Ru3Pt2PdNi6 (Pmm2)
functional: SevenNet-l3i5 (machine-learned potential)
polycrystalline shear modulus in the Voigt-Reuss-Hill approximation: 70.90 GPa
Hill-averaged Young's modulus: 192.1 GPa
ν_VRH: 0.355
polycrystalline longitudinal sound velocity: 5.059 km s⁻¹
transverse sound velocity v_t of the polycrystalline aggregate: 2.398 km s⁻¹
Debye temperature (elastic): 342.2 K